Relaxed structures from a DFT study of the etch step HCl(g) → Cl (on 1 Zr) + H (on 1 O) (HCl splitting its H-Cl bond, starting over Zr and O) on hydroxylated monoclinic ZrO2(001), with 7.5 bridging OH per nm²

They can include metastable forms, forms that only their symmetry keeps from distorting, and reference structures, such as a clean host or a free molecule. Many lattices were held, and may come from another functional. Learned potentials proposed many of the starting structures, and made any amorphous part.

A slab (1 Cl, 17 H, 72 O and 32 Zr atoms), relaxed in r2SCAN+rVV10 with the first 36 atoms held:
122
Lattice="10.2553 0 0 0 10.4642 0 0 0 27.5" pbc="T T F"
H 3.344 1.965 6.001
H 8.471 1.965 6.001
H 3.344 7.197 6
H 8.47 7.197 6.002
O 3.894 1.322 6.456
O 9.021 1.323 6.457
O 3.893 6.554 6.456
O 9.021 6.554 6.457
H 0.603 0.282 6.557
H 5.73 0.278 6.562
H 0.602 5.511 6.561
H 5.73 5.51 6.561
O 4.349 3.903 6.783
O 9.478 3.904 6.783
O 4.349 9.136 6.783
O 9.477 9.136 6.783
O 1.222 0.825 7.076
O 6.349 0.824 7.077
O 1.222 6.057 7.077
O 6.349 6.056 7.077
Zr 3.026 5.014 7.702
Zr 8.153 5.014 7.702
Zr 3.026 10.246 7.702
Zr 8.154 10.246 7.702
Zr 5.121 2.435 7.93
Zr 10.249 2.435 7.93
Zr 5.122 7.667 7.93
Zr 10.249 7.667 7.93
O 1.74 3.493 8.247
O 6.868 3.492 8.246
O 1.74 8.725 8.247
O 6.868 8.724 8.246
O 3.649 1.244 9.036
O 8.777 1.244 9.037
O 3.649 6.476 9.036
O 8.777 6.476 9.037
O 4.067 3.926 9.344
O 9.204 3.926 9.337
O 4.071 9.155 9.332
O 9.198 9.156 9.335
O 0.861 1.641 9.84
O 5.992 1.641 9.838
O 0.867 6.87 9.844
O 5.986 6.873 9.844
Zr 2.494 2.806 10.244
Zr 7.631 2.8 10.237
Zr 2.504 8.032 10.241
Zr 7.628 8.027 10.235
Zr 4.766 0.222 10.668
Zr 9.883 0.224 10.671
Zr 4.76 5.456 10.682
Zr 9.905 5.451 10.681
O 1.326 4.286 11.015
O 6.446 4.29 10.98
O 1.311 9.51 10.989
O 6.443 9.512 10.988
O 3.19 1.339 11.625
O 8.319 1.338 11.626
O 8.326 6.567 11.629
O 3.181 6.57 11.665
O 3.664 3.886 11.941
O 8.8 3.878 11.914
O 3.663 9.107 11.905
O 8.782 9.111 11.919
O 0.417 0.939 12.543
O 5.529 0.925 12.552
O 0.416 6.163 12.577
O 5.534 6.158 12.558
Zr 2.111 10.247 12.846
Zr 2.115 5.002 12.921
Zr 7.223 4.982 12.868
Zr 7.211 10.217 12.875
Zr 4.355 2.426 13.316
Zr 9.494 2.421 13.304
Zr 4.347 7.642 13.328
Zr 9.447 7.639 13.302
O 0.919 3.54 13.688
O 6.032 3.523 13.652
O 0.844 8.828 13.689
O 5.983 8.801 13.694
O 2.775 1.308 14.222
O 7.92 1.278 14.211
O 7.875 6.512 14.217
O 2.748 6.543 14.337
O 8.358 3.963 14.485
O 3.193 9.238 14.458
O 8.326 9.192 14.512
O 3.266 4.012 14.559
O 5.102 1.722 15.297
O 10.23 1.744 15.306
O 5.082 6.977 15.271
O 10.192 6.999 15.276
Zr 1.649 8.092 15.529
Zr 1.745 2.766 15.612
Zr 6.876 2.75 15.577
Zr 6.848 8.009 15.643
Zr 3.824 0.201 15.847
Zr 8.923 5.441 15.846
Zr 8.944 0.213 15.855
Zr 3.868 5.477 15.981
O 5.666 4.378 16.295
O 0.468 4.375 16.385
O 0.538 9.694 16.438
O 5.641 9.65 16.442
O 2.467 1.256 16.788
O 7.631 1.322 16.783
H 1.077 4.99 16.843
O 7.677 6.6 16.79
O 2.123 6.461 16.854
H 1.172 10.314 16.861
H 6.145 4.814 17.023
O 3.01 8.985 16.984
H 6.256 10.186 16.977
O 2.925 3.875 17.091
O 8.044 3.898 17.071
O 8.095 9.15 17.095
H 3.64 8.418 17.462
H 8.575 3.263 17.562
H 8.577 8.488 17.6
H 3.343 3.343 17.772
H 2.413 6.637 17.765
Cl 4.624 6.424 18.295

A slab (1 Cl, 17 H, 72 O and 32 Zr atoms), relaxed in r2SCAN+rVV10 with the first 36 atoms held:
122
Lattice="10.2553 0 0 0 10.4642 0 0 0 27.5" pbc="T T F"
H 3.344 1.965 6.001
H 8.471 1.965 6.001
H 3.344 7.197 6
H 8.47 7.197 6.002
O 3.894 1.322 6.456
O 9.021 1.323 6.457
O 3.893 6.554 6.456
O 9.021 6.554 6.457
H 0.603 0.282 6.557
H 5.73 0.278 6.562
H 0.602 5.511 6.561
H 5.73 5.51 6.561
O 4.349 3.903 6.783
O 9.478 3.904 6.783
O 4.349 9.136 6.783
O 9.477 9.136 6.783
O 1.222 0.825 7.076
O 6.349 0.824 7.077
O 1.222 6.057 7.077
O 6.349 6.056 7.077
Zr 3.026 5.014 7.702
Zr 8.153 5.014 7.702
Zr 3.026 10.246 7.702
Zr 8.154 10.246 7.702
Zr 5.121 2.435 7.93
Zr 10.249 2.435 7.93
Zr 5.122 7.667 7.93
Zr 10.249 7.667 7.93
O 1.74 3.493 8.247
O 6.868 3.492 8.246
O 1.74 8.725 8.247
O 6.868 8.724 8.246
O 3.649 1.244 9.036
O 8.777 1.244 9.037
O 3.649 6.476 9.036
O 8.777 6.476 9.037
O 4.068 3.924 9.343
O 9.2 3.927 9.342
O 4.071 9.156 9.333
O 9.198 9.155 9.333
O 0.861 1.643 9.843
O 5.994 1.636 9.832
O 5.992 6.866 9.835
O 0.86 6.874 9.852
Zr 2.495 2.806 10.248
Zr 7.628 2.8 10.237
Zr 2.503 8.033 10.239
Zr 7.628 8.027 10.236
Zr 4.757 0.228 10.67
Zr 9.89 0.218 10.666
Zr 4.761 5.456 10.674
Zr 9.902 5.452 10.691
O 1.324 4.289 11.01
O 6.443 4.284 10.994
O 1.315 9.512 10.99
O 6.434 9.505 10.992
O 3.185 1.34 11.633
O 8.323 1.335 11.618
O 3.189 6.568 11.638
O 8.318 6.568 11.647
O 3.67 3.887 11.941
O 8.79 3.877 11.926
O 3.659 9.111 11.91
O 8.783 9.107 11.911
O 5.542 0.951 12.532
O 5.548 6.179 12.543
O 0.406 0.922 12.555
O 0.398 6.146 12.598
Zr 7.226 10.245 12.85
Zr 2.124 5.002 12.921
Zr 7.214 4.992 12.875
Zr 2.096 10.222 12.87
Zr 4.346 2.422 13.325
Zr 9.509 2.423 13.301
Zr 4.331 7.639 13.31
Zr 9.453 7.644 13.319
O 0.919 3.539 13.683
O 6.029 3.541 13.679
O 0.844 8.791 13.686
O 5.973 8.837 13.71
O 2.765 1.303 14.226
O 7.929 1.294 14.202
O 2.775 6.552 14.247
O 7.855 6.518 14.279
O 8.374 3.971 14.504
O 3.19 9.219 14.477
O 8.315 9.221 14.477
O 3.252 4.01 14.565
O 5.116 1.674 15.263
O 10.227 1.768 15.32
O 5.1 6.981 15.259
O 10.123 7.013 15.335
Zr 6.856 2.737 15.579
Zr 1.759 2.782 15.62
Zr 1.68 8.007 15.601
Zr 6.788 8.09 15.559
Zr 8.964 0.221 15.839
Zr 8.955 5.392 15.842
Zr 3.801 0.187 15.854
Zr 3.812 5.511 16.028
O 5.59 4.24 16.356
O 0.488 4.447 16.359
O 0.516 9.672 16.445
O 5.647 9.677 16.44
H 1.121 5.125 16.724
O 2.218 6.461 16.735
O 2.479 1.282 16.793
O 7.634 1.312 16.782
O 7.611 6.576 16.897
H 6.271 10.249 16.929
H 1.15 10.262 16.902
O 3.004 9.022 17.021
O 8.09 9.11 17.024
O 2.888 3.875 17.122
O 8.045 3.922 17.103
H 5.939 4.53 17.213
H 8.619 8.489 17.531
H 8.564 3.281 17.601
H 6.961 6.331 17.591
H 3.512 8.414 17.579
H 3.387 3.273 17.681
Cl 4.901 6.379 18.29
